{"compound": "Co4 Ni3", "space_group": "P6₃/m", "method": "GGA-PBEsol", "electronic density of states near the Fermi level (within about 0.4 eV) [states/eV per atom]": 1.035, "spin polarization P close to the Fermi level [%]": -62.78, "largest local magnetic moment (spin contribution) [Bohr magnetons]": 1.675}
{"compound": "auricupride (AuCu₃)", "system": "scandium substituting for gold, 1 of 8 replaced", "method": "rev-vdW-DF2", "electronic density of states near the Fermi level (within about 0.4 eV) [states/eV per atom]": 0.315}
{"compound": "Sb3 Y5", "space_group": "P6₃/mcm", "system": "neutral missing antimony atom, supercell size: 32 atoms", "method": "r²SCAN", "electronic density of states near the Fermi level (within about 0.4 eV) [states/eV per atom]": 0.813}
{"compound": "C3 V4", "space_group": "Cmmm", "method": "r²SCAN", "electronic density of states near the Fermi level (within about 0.4 eV) [states/eV per atom]": 0.573}
{"compound": "TaWMo2P4", "space_group": "P3m1", "system": "Sb substituting for P (next to 3 Mo and 3 Ta), 1 in 16", "method": "r²SCAN", "electronic density of states near the Fermi level (within about 0.4 eV) [states/eV per atom]": 0.397}
{"compound": "Ca1 Cu6 O8", "space_group": "Fm-3m", "method": "HSE", "electronic density of states near the Fermi level (within about 0.4 eV) [states/eV per atom]": 0.348}
{"compound": "Co2 Ga5 La1", "space_group": "Immm", "method": "GGA-PBEsol", "electronic density of states near the Fermi level (within about 0.4 eV) [states/eV per atom]": 0.555, "Voigt–Reuss–Hill shear modulus [GPa]": 48.53, "Young's modulus (Voigt–Reuss–Hill average) [GPa]": 125.4, "Voigt-Reuss-Hill Poisson ratio ν_VRH": 0.292, "longitudinal wave velocity of the polycrystalline aggregate [km s⁻¹]": 4.649, "vt (polycrystal) [km s⁻¹]": 2.519}
{"compound": "Cd1 Mn3 Sc2 Zn3", "space_group": "Cm", "method": "GGA-PBEsol", "electronic density of states near the Fermi level (within about 0.4 eV) [states/eV per atom]": 0.745}
{"compound": "Hf1 Pt4 Si4 Ta3", "space_group": "Pm", "method": "GGA-PBEsol", "electronic density of states near the Fermi level (within about 0.4 eV) [states/eV per atom]": 0.492, "ΔE_mix vs. Pnma HfPtSi and Pnma TaPtSi [meV per atom]": 3.517}
{"compound": "Fe1 Ge1 Nb1", "space_group": "Pnma", "method": "HSE12s", "electronic density of states near the Fermi level (within about 0.4 eV) [states/eV per atom]": 0.411}
{"compound": "Cu3 Ga1 Hf2", "space_group": "Fmmm", "system": "neutral missing hafnium atom (next to 10 Cu, 2 Ga and 2 Hf), supercell size: 36 atoms", "method": "r²SCAN", "electronic density of states near the Fermi level (within about 0.4 eV) [states/eV per atom]": 0.599}
{"compound": "Sc3ZnO", "space_group": "P63/m", "method": "HSE", "electronic density of states near the Fermi level (within about 0.4 eV) [states/eV per atom]": 0.664}
{"compound": "Nb1 Pt5 V4", "space_group": "P4/mmm", "system": "iron substituting for platinum (site 3 of 3), doped with 20% iron", "method": "HSE", "electronic density of states near the Fermi level (within about 0.4 eV) [states/eV per atom]": 0.518}
{"compound": "Hf3 S3 Se2 Te1", "space_group": "P3m1", "system": "neutral antisite selenium on the tellurium sublattice, supercell size: 36 atoms", "method": "HSE06+D3(BJ)", "electronic density of states near the Fermi level (within about 0.4 eV) [states/eV per atom]": 0.078}
{"compound": "Au1 Ga4 La2 Pd3", "space_group": "P-4m2", "system": "neutral antisite gold on the lanthanum sublattice, supercell size: 30 atoms", "method": "GGA-PBEsol", "electronic density of states near the Fermi level (within about 0.4 eV) [states/eV per atom]": 0.571}
{"compound": "D022 Pd₃In", "system": "platinum substituting for indium, 1 of 8 replaced", "method": "GGA-PBEsol", "electronic density of states near the Fermi level (within about 0.4 eV) [states/eV per atom]": 0.782}
{"compound": "InSb-IV", "space_group": "Cmcm", "system": "gallium substituting for indium (site 1 of 2), 1 of 12 replaced", "method": "GGA-PBEsol", "remark": "doubtful", "electronic density of states near the Fermi level (within about 0.4 eV) [states/eV per atom]": 0.365}
{"compound": "LaMn7O12", "space_group": "Im-3", "system": "Sn substituting for Mn (4-fold site), 1 in 14", "method": "r²SCAN", "electronic density of states near the Fermi level (within about 0.4 eV) [states/eV per atom]": 0.158, "spin polarization P close to the Fermi level [%]": 99.81, "net spin magnetic moment per cell [Bohr magnetons]": 53, "largest local magnetic moment (spin contribution) [Bohr magnetons]": 3.720}
{"compound": "Al3 La1 O12 Sr3 Ta1", "space_group": "Amm2", "system": "gallium substituting for aluminum (site 2 of 2), 1 of 6 replaced", "method": "HSE", "electronic density of states near the Fermi level (within about 0.4 eV) [states/eV per atom]": 0.318}
{"compound": "HfZr2Ga2", "space_group": "P4/mbm", "method": "HSE12s", "electronic density of states near the Fermi level (within about 0.4 eV) [states/eV per atom]": 0.869}
{"compound": "Hf2Ta3VC6", "space_group": "C2/m", "system": "neutral B interstitial, 36-atom cell", "method": "HSE12", "electronic density of states near the Fermi level (within about 0.4 eV) [states/eV per atom]": 0.202}
{"compound": "Co2 Fe1 Ni2", "space_group": "I4mm", "system": "palladium substituting for cobalt (next to 8 Co and 4 Fe), 1 of 18 replaced", "method": "r²SCAN", "electronic density of states near the Fermi level (within about 0.4 eV) [states/eV per atom]": 0.849, "spin polarization P close to the Fermi level [%]": -66.49, "net spin magnetic moment per cell [Bohr magnetons]": 68.52, "largest local magnetic moment (spin contribution) [Bohr magnetons]": 2.961}
{"compound": "rhombohedral LaCuO₃", "system": "tungsten substituting for lanthanum, 1 of 8 replaced", "method": "v2-sregTM", "electronic density of states near the Fermi level (within about 0.4 eV) [states/eV per atom]": 0.282}
{"compound": "Ca2AgAl7", "space_group": "P4mm", "system": "Pb substituting for Ag, 1 in 4", "method": "r2SCAN+SOC", "electronic density of states near the Fermi level (within about 0.4 eV) [states/eV per atom]": 0.245}